Relaxed structures from a DFT study of these cases:
- the reaction C5H7O2* + H2O → Hacac + OH* at a full inhibitor layer of acetylacetone (enol) (bound by Hacac + OH* → C5H7O2* + H2O; 3.3 per nm²) on amorphous HfO2 with 6.7 OH per nm²
- H2O adsorbed on a full inhibitor layer of acetylacetone (enol) (bound by Hacac + OH* → C5H7O2* + H2O; 3.3 per nm²) on amorphous HfO2 with 6.7 OH per nm²

They can include metastable forms and reference structures, such as a clean host or a free molecule. Learned potentials proposed many of the starting structures, and made any amorphous part.

A slab (C20H40Hf28O68), relaxed in r2SCAN+rVV10 with the first 49 atoms held:
156
Lattice="11.0452 0 0 -0.3012 10.8186 0 0 0 32.5" pbc="T T F"
H 3.936 6.808 6
O 4.147 7.473 6.655
H 0.503 1.544 7.021
H 2.618 3.776 7.005
O 1.034 0.885 7.479
O 1.971 3.436 7.627
H 6.892 8.544 7.691
O 1.544 9.102 7.869
O 9.528 8.735 8.066
Hf 3.057 7.979 8.209
H 4.377 10.627 8.22
O 2.018 6.307 8.3
O 4.565 9.685 8.312
O 6.901 8.257 8.61
Hf -0.088 9.996 8.559
O 10.165 4.413 8.75
Hf 2.333 1.742 8.914
O 4.261 1.958 8.916
Hf 1.026 4.792 8.981
H 6.879 6.044 8.958
O 9.872 0.572 9.287
O 6.962 5.309 9.578
O 7.571 2.533 9.751
Hf 8.725 8.243 9.782
O 1.72 0.124 9.932
Hf 5.617 9.168 10.042
O 1.548 3.061 10.13
Hf 8.717 4.309 10.109
O 3.958 7.954 10.117
Hf 5.618 2.347 10.356
O 9.403 6.454 10.389
O 10.53 9.066 10.431
O 5.564 0.263 10.567
Hf 8.797 1.012 10.78
O 7.66 9.826 10.836
O 0.983 5.385 10.872
O 5.046 4.194 10.951
O 6.887 7.56 10.973
O 9.74 2.813 11.216
Hf 6.206 5.764 11.69
O 1.466 8.172 11.661
Hf 0.733 10.249 11.7
Hf -0.152 6.857 11.828
Hf 0.517 3.438 11.92
O 7.726 4.499 11.956
O 4.279 2.079 12.061
O 6.846 1.814 12.203
Hf 3.387 7.977 12.179
O 5.192 9.052 12.168
O 9.981 0.174 12.239
O 1.01 1.496 12.345
O 4.178 6.148 12.369
O 10.271 5.046 12.563
O 2.801 10.197 12.606
Hf 5.176 0.315 12.688
Hf 4.018 3.955 12.803
O 9.395 8.112 12.776
Hf 7.348 8.69 12.786
O 2.024 4.115 13.188
O 6.785 6.864 13.503
Hf 7.404 3.18 13.6
O 5.769 4.319 13.61
O 6.674 10.452 13.585
O 0.439 9.897 13.697
Hf 10.738 1.066 13.949
O 0.407 6.865 13.882
O -0.079 3.15 14.167
O 8.825 1.759 14.288
O 3.02 8.114 14.265
Hf 10.248 5.139 14.533
O 4.401 0.207 14.649
O 3.76 2.809 14.584
O 8.287 4.756 14.726
Hf 10.117 8.599 14.695
Hf 2.23 10.134 14.697
O 7.938 8.7 14.88
O 1.534 1.194 15.031
Hf 1.832 3.298 15.099
O 6.514 1.87 15.152
Hf 7.914 0.2 15.267
O 3.208 5.306 15.32
H 4.968 6.773 15.299
O 9.626 10.509 15.322
Hf 7.514 6.648 15.444
Hf 1.849 6.872 15.365
O 9.571 6.815 15.57
O 0.756 5.031 15.842
O 0.953 8.665 15.83
Hf 4.715 1.772 15.973
O 5.48 6.521 16.087
O 5.448 3.719 16.747
H 6.383 3.999 16.699
O 6.172 10.353 16.675
O 3.174 0.178 16.851
O 3.018 3.129 16.916
H 10.448 2.295 17.021
O 0.239 2.78 17.144
H 0.028 3.73 17.125
Hf 4.066 5.148 17.074
O 7.548 5.185 17.106
H 0.523 0.12 17.319
O 8.678 1.023 17.3
O 2.821 6.943 17.253
O 7.934 7.812 17.364
H 2.542 2.915 17.729
H 0.938 9.449 17.813
H 4.186 9.367 17.822
C 6.17 10.065 17.923
C 2.53 0.302 17.964
H 2.72 7.579 17.961
H 5.402 8.125 18.036
O 5.109 1.575 18.141
C 0.887 10.508 18.075
C 8.057 5.118 18.266
C 8.694 7.458 18.312
H 9.646 9.359 18.316
H 7.936 3.003 18.379
C 5.103 9.126 18.357
C 8.429 0.627 18.482
O 2.813 4.706 18.825
O 5.211 5.887 18.825
C 8.79 6.158 18.819
C 7.09 10.575 18.83
C 7.797 3.865 19.028
C 9.52 8.515 18.987
C 3.054 0.952 19.083
C 4.35 1.486 19.141
H 0.474 10.651 19.069
H 10.04 1.847 19.241
H 6.743 3.867 19.315
H 10.495 8.109 19.262
H 4.94 9.141 19.435
C 9.327 1.106 19.598
H 9.327 5.998 19.745
H 8.418 3.792 19.919
C 2.642 5.295 19.938
H 0.536 5.431 19.922
H 9.027 8.863 19.898
H 6.987 10.296 19.871
H 9.876 0.256 20.008
H 2.455 0.956 19.983
C 4.893 6.258 19.993
H 6.599 7.518 20.224
H 8.734 1.524 20.413
C 4.881 2.005 20.447
H 4.805 3.098 20.438
H 5.938 1.749 20.531
C 3.612 6.094 20.547
C 1.315 5.055 20.592
H 1.149 3.98 20.688
C 5.987 6.853 20.832
H 6.644 6.044 21.167
H 4.327 1.628 21.305
H 3.413 6.498 21.53
H 1.227 5.535 21.566
H 5.599 7.372 21.707

A slab (C20H40Hf28O68), relaxed in r2SCAN+rVV10 with the first 49 atoms held:
156
Lattice="11.0452 0 0 -0.3012 10.8186 0 0 0 32.5" pbc="T T F"
H 3.936 6.808 6
O 4.147 7.473 6.655
H 0.503 1.544 7.021
H 2.618 3.776 7.005
O 1.034 0.885 7.479
O 1.971 3.436 7.627
H 6.892 8.544 7.691
O 1.544 9.102 7.869
O 9.528 8.735 8.066
Hf 3.057 7.979 8.209
H 4.377 10.627 8.22
O 2.018 6.307 8.3
O 4.565 9.685 8.312
O 6.901 8.257 8.61
Hf -0.088 9.996 8.559
O 10.165 4.413 8.75
Hf 2.333 1.742 8.914
O 4.261 1.958 8.916
Hf 1.026 4.792 8.981
H 6.879 6.044 8.958
O 9.872 0.572 9.287
O 6.962 5.309 9.578
O 7.571 2.533 9.751
Hf 8.725 8.243 9.782
O 1.72 0.124 9.932
Hf 5.617 9.168 10.042
O 1.548 3.061 10.13
Hf 8.717 4.309 10.109
O 3.958 7.954 10.117
Hf 5.618 2.347 10.356
O 9.403 6.454 10.389
O 10.53 9.066 10.431
O 5.564 0.263 10.567
Hf 8.797 1.012 10.78
O 7.66 9.826 10.836
O 0.983 5.385 10.872
O 5.046 4.194 10.951
O 6.887 7.56 10.973
O 9.74 2.813 11.216
Hf 6.206 5.764 11.69
O 1.466 8.172 11.661
Hf 0.733 10.249 11.7
Hf -0.152 6.857 11.828
Hf 0.517 3.438 11.92
O 7.726 4.499 11.956
O 4.279 2.079 12.061
O 6.846 1.814 12.203
Hf 3.387 7.977 12.179
O 5.192 9.052 12.168
O 9.979 0.174 12.239
O 1.009 1.496 12.345
O 4.178 6.148 12.37
O 10.271 5.046 12.563
O 2.799 10.197 12.606
Hf 5.177 0.315 12.689
Hf 4.019 3.955 12.803
O 9.395 8.111 12.777
Hf 7.349 8.692 12.785
O 2.024 4.114 13.188
O 6.784 6.866 13.501
Hf 7.405 3.18 13.601
O 5.77 4.319 13.61
O 6.674 10.452 13.586
O 0.438 9.897 13.696
Hf 10.737 1.065 13.949
O 0.408 6.864 13.882
O -0.079 3.15 14.168
O 8.825 1.759 14.293
O 3.02 8.113 14.266
Hf 10.247 5.139 14.533
O 4.4 0.207 14.649
O 3.76 2.809 14.583
O 8.288 4.756 14.724
Hf 10.117 8.6 14.696
Hf 2.229 10.135 14.696
O 7.937 8.703 14.878
O 1.534 1.193 15.031
Hf 1.834 3.298 15.097
O 6.515 1.868 15.152
Hf 7.913 0.197 15.27
O 3.207 5.306 15.318
H 4.963 6.782 15.298
O 9.626 10.508 15.323
Hf 7.511 6.652 15.442
Hf 1.849 6.872 15.366
O 9.569 6.816 15.57
O 0.754 5.028 15.844
O 0.953 8.665 15.831
Hf 4.716 1.773 15.973
O 5.476 6.527 16.083
O 5.451 3.721 16.737
H 6.385 4.002 16.684
O 6.163 10.352 16.673
O 3.176 0.185 16.856
O 3.021 3.131 16.915
H 10.462 2.285 17.019
O 0.247 2.775 17.15
H 0.032 3.725 17.121
Hf 4.068 5.148 17.073
O 7.542 5.198 17.095
H 0.528 0.111 17.329
O 8.678 0.996 17.314
O 2.82 6.939 17.254
O 7.933 7.822 17.362
H 2.546 2.918 17.728
H 0.953 9.446 17.826
H 4.172 9.351 17.799
C 6.153 10.057 17.919
C 2.536 0.307 17.97
H 2.708 7.564 17.972
H 5.39 8.115 18.026
O 5.112 1.585 18.141
C 0.896 10.505 18.085
C 8.073 5.12 18.245
H 8.354 3.04 18.326
C 8.689 7.466 18.31
C 5.084 9.115 18.343
H 9.652 9.362 18.324
C 8.419 0.6 18.494
O 2.819 4.702 18.825
O 5.222 5.87 18.823
C 8.787 6.164 18.812
C 7.07 10.557 18.834
C 7.911 3.819 18.946
H 6.847 3.579 19.01
C 9.515 8.518 18.992
C 3.058 0.965 19.087
C 4.35 1.506 19.141
H 0.482 10.647 19.079
H 10.084 1.748 19.254
H 10.485 8.107 19.278
H 4.911 9.13 19.419
C 9.317 1.065 19.617
H 9.334 5.998 19.731
H 8.365 3.822 19.935
C 2.653 5.287 19.941
H 0.542 5.363 19.928
H 9.013 8.866 19.898
H 6.962 10.271 19.873
H 2.457 0.973 19.986
C 4.904 6.248 19.989
H 9.8 0.201 20.077
H 6.603 7.519 20.213
H 8.729 1.553 20.395
C 4.883 2.042 20.439
H 4.904 3.136 20.376
C 3.623 6.089 20.545
H 5.912 1.703 20.569
C 1.334 5.035 20.607
H 1.2 3.959 20.744
C 5.998 6.85 20.824
H 6.66 6.046 21.157
H 4.276 1.752 21.296
H 3.427 6.494 21.527
H 1.237 5.545 21.564
H 5.609 7.37 21.699

A slab (C20H38Hf28O67), relaxed in r2SCAN+rVV10 with the first 49 atoms held:
153
Lattice="11.0452 0 0 -0.3012 10.8186 0 0 0 32.5" pbc="T T F"
H 3.936 6.808 6
O 4.147 7.473 6.655
H 0.503 1.544 7.021
H 2.618 3.776 7.005
O 1.034 0.885 7.479
O 1.971 3.436 7.627
H 6.892 8.544 7.691
O 1.544 9.102 7.869
O 9.528 8.735 8.066
Hf 3.057 7.979 8.209
H 4.377 10.627 8.22
O 2.018 6.307 8.3
O 4.565 9.685 8.312
O 6.901 8.257 8.61
Hf -0.088 9.996 8.559
O 10.165 4.413 8.75
Hf 2.333 1.742 8.914
O 4.261 1.958 8.916
Hf 1.026 4.792 8.981
H 6.879 6.044 8.958
O 9.872 0.572 9.287
O 6.962 5.309 9.578
O 7.571 2.533 9.751
Hf 8.725 8.243 9.782
O 1.72 0.124 9.932
Hf 5.617 9.168 10.042
O 1.548 3.061 10.13
Hf 8.717 4.309 10.109
O 3.958 7.954 10.117
Hf 5.618 2.347 10.356
O 9.403 6.454 10.389
O 10.53 9.066 10.431
O 5.564 0.263 10.567
Hf 8.797 1.012 10.78
O 7.66 9.826 10.836
O 0.983 5.385 10.872
O 5.046 4.194 10.951
O 6.887 7.56 10.973
O 9.74 2.813 11.216
Hf 6.206 5.764 11.69
O 1.466 8.172 11.661
Hf 0.733 10.249 11.7
Hf -0.152 6.857 11.828
Hf 0.517 3.438 11.92
O 7.726 4.499 11.956
O 4.279 2.079 12.061
O 6.846 1.814 12.203
Hf 3.387 7.977 12.179
O 5.192 9.052 12.168
O 9.988 0.181 12.236
O 1.02 1.5 12.361
O 4.183 6.153 12.369
O 10.279 5.048 12.575
O 2.796 10.192 12.606
Hf 5.177 0.313 12.69
Hf 4.037 3.958 12.791
O 9.398 8.115 12.778
Hf 7.347 8.694 12.788
O 2.043 4.135 13.15
O 6.78 6.867 13.497
Hf 7.41 3.176 13.604
O 5.778 4.328 13.608
O 6.666 10.448 13.593
O 0.44 9.907 13.706
O 0.407 6.863 13.891
Hf 10.732 1.07 13.964
O -0.07 3.152 14.157
O 8.818 1.753 14.3
O 3.009 8.119 14.274
O 4.38 0.212 14.642
O 3.781 2.814 14.569
Hf 10.248 5.132 14.55
O 8.286 4.754 14.713
Hf 10.112 8.597 14.699
Hf 2.221 10.127 14.703
O 7.936 8.696 14.88
Hf 1.862 3.336 15.033
O 1.501 1.236 15.081
O 6.507 1.862 15.153
H 4.966 6.694 15.246
Hf 7.904 0.188 15.291
O 3.221 5.311 15.3
O 9.618 10.501 15.321
Hf 7.505 6.644 15.438
Hf 1.843 6.859 15.37
O 9.567 6.813 15.575
O 0.776 4.982 15.824
O 0.955 8.661 15.842
Hf 4.711 1.764 15.969
O 5.465 6.501 16.058
O 6.076 10.308 16.621
O 5.44 3.705 16.748
H 6.377 3.987 16.71
O 3.146 0.196 16.854
O 2.974 3.143 16.897
Hf 4.069 5.138 17.072
O 7.541 5.17 17.071
H 0.475 0.283 17.339
O 8.566 0.865 17.348
O 2.764 6.872 17.288
O 7.889 7.79 17.36
H 4.047 9.265 17.638
H 0.834 9.555 17.721
H 2.572 2.954 17.754
H 5.264 8.04 17.917
C 6.019 9.979 17.86
C 2.498 0.339 17.961
H 2.609 7.474 18.016
O 5.093 1.577 18.134
H 8.652 3.026 18.149
C 0.831 10.594 18.057
C 8.18 5.072 18.163
C 4.933 9.035 18.223
C 8.697 7.44 18.27
H 9.596 9.368 18.316
C 8.271 0.481 18.518
C 8.888 6.129 18.713
C 8.157 3.738 18.812
O 5.273 5.889 18.766
C 6.907 10.445 18.82
H 7.124 3.391 18.908
O 2.929 4.623 18.893
C 9.476 8.511 18.972
C 3.031 0.985 19.08
C 4.332 1.507 19.135
H 0.431 10.689 19.063
H 9.957 1.565 19.3
H 10.454 8.134 19.277
H 4.71 9.039 19.291
H 9.517 5.956 19.577
C 9.137 0.95 19.663
H 8.649 3.748 19.783
H 8.94 8.832 19.869
H 6.757 10.145 19.85
H 2.43 1 19.98
C 2.832 5.144 20.048
C 5.023 6.231 19.959
H 6.6 7.655 20.073
H 9.543 0.09 20.198
H 0.724 5.076 20.233
H 5.035 3.109 20.331
H 8.544 1.521 20.379
C 4.883 2.029 20.43
H 5.863 1.579 20.601
C 3.803 5.974 20.608
C 6.132 6.905 20.711
C 1.598 4.778 20.818
H 1.551 3.691 20.919
H 6.904 6.164 20.933
H 4.229 1.835 21.279
H 3.663 6.336 21.617
H 5.787 7.352 21.643
H 1.56 5.24 21.803

A slab (C15H32Hf28O66), relaxed in r2SCAN+rVV10 with the first 49 atoms held:
141
Lattice="11.0452 0 0 -0.3012 10.8186 0 0 0 32.5" pbc="T T F"
H 3.936 6.808 6
O 4.147 7.473 6.655
H 0.503 1.544 7.021
H 2.618 3.776 7.005
O 1.034 0.885 7.479
O 1.971 3.436 7.627
H 6.892 8.544 7.691
O 1.544 9.102 7.869
O 9.528 8.735 8.066
Hf 3.057 7.979 8.209
H 4.377 10.627 8.22
O 2.018 6.307 8.3
O 4.565 9.685 8.312
O 6.901 8.257 8.61
Hf -0.088 9.996 8.559
O 10.165 4.413 8.75
Hf 2.333 1.742 8.914
O 4.261 1.958 8.916
Hf 1.026 4.792 8.981
H 6.879 6.044 8.958
O 9.872 0.572 9.287
O 6.962 5.309 9.578
O 7.571 2.533 9.751
Hf 8.725 8.243 9.782
O 1.72 0.124 9.932
Hf 5.617 9.168 10.042
O 1.548 3.061 10.13
Hf 8.717 4.309 10.109
O 3.958 7.954 10.117
Hf 5.618 2.347 10.356
O 9.403 6.454 10.389
O 10.53 9.066 10.431
O 5.564 0.263 10.567
Hf 8.797 1.012 10.78
O 7.66 9.826 10.836
O 0.983 5.385 10.872
O 5.046 4.194 10.951
O 6.887 7.56 10.973
O 9.74 2.813 11.216
Hf 6.206 5.764 11.69
O 1.466 8.172 11.661
Hf 0.733 10.249 11.7
Hf -0.152 6.857 11.828
Hf 0.517 3.438 11.92
O 7.726 4.499 11.956
O 4.279 2.079 12.061
O 6.846 1.814 12.203
Hf 3.387 7.977 12.179
O 5.192 9.052 12.168
O 9.99 0.183 12.238
O 1.017 1.505 12.365
O 4.193 6.156 12.361
O 10.26 5.044 12.6
O 2.792 10.188 12.605
Hf 5.177 0.316 12.691
Hf 4.03 3.962 12.8
O 9.418 8.131 12.767
Hf 7.369 8.71 12.755
O 2.033 4.127 13.152
O 6.842 6.861 13.467
Hf 7.414 3.167 13.588
O 5.783 4.329 13.609
O 6.677 10.449 13.554
O 0.446 9.914 13.708
O 0.399 6.857 13.89
Hf 10.747 1.079 13.977
O -0.063 3.156 14.196
O 8.825 1.76 14.269
O 3.049 8.108 14.276
O 3.754 2.766 14.538
O 4.397 0.159 14.639
Hf 10.216 5.119 14.578
Hf 10.131 8.605 14.694
Hf 2.226 10.112 14.71
O 7.942 8.725 14.839
O 8.235 4.732 14.888
O 1.517 1.235 15.103
O 6.481 1.8 15.071
Hf 1.882 3.354 15.066
H 4.825 7.33 15.143
O 3.261 5.294 15.203
Hf 7.904 0.189 15.26
O 9.625 10.506 15.328
Hf 7.48 6.73 15.409
Hf 1.861 6.817 15.353
O 9.54 6.826 15.558
O 0.775 5.009 15.819
O 5.38 6.944 15.844
O 0.978 8.641 15.825
Hf 4.684 1.734 15.944
H 6.465 3.714 16.275
O 5.528 3.639 16.475
O 6.163 10.262 16.668
O 3.2 0.166 16.849
Hf 4.444 5.318 16.812
O 3.055 3.244 16.918
O 8.511 1.115 17.202
O 6.83 5.658 17.246
O 2.805 6.783 17.228
O 8.022 7.985 17.297
H 0.533 0.269 17.376
H 0.897 9.53 17.719
H 2.724 3.024 17.795
H 4.296 9.093 17.816
H 2.78 7.429 17.934
C 6.201 10.01 17.924
C 2.562 0.314 17.965
O 5.136 1.609 18.096
C 0.899 10.562 18.072
H 7.406 3.235 18.3
C 7.548 5.356 18.29
C 8.65 7.529 18.283
H 5.602 8.026 18.323
C 8.341 0.74 18.4
C 5.19 9.033 18.435
H 9.674 9.38 18.462
O 4.347 5.203 18.823
C 8.52 6.208 18.764
C 7.107 10.595 18.801
H 9.767 2.21 19.028
C 7.246 4.076 18.977
C 9.589 8.447 19.008
C 3.106 0.957 19.074
C 4.413 1.475 19.119
H 10.571 7.971 19.085
H 0.519 10.639 19.087
H 6.187 4.073 19.236
H 3.553 5.469 19.288
C 9.218 1.37 19.451
H 4.952 9.199 19.486
H 9.106 5.905 19.621
H 9.932 0.627 19.815
H 7.855 3.958 19.871
H 7.049 10.336 19.85
H 2.528 0.95 19.988
H 9.237 8.645 20.024
H 8.633 1.699 20.31
H 6.055 1.747 20.443
C 4.979 1.915 20.436
H 4.809 2.992 20.535
H 4.507 1.408 21.276
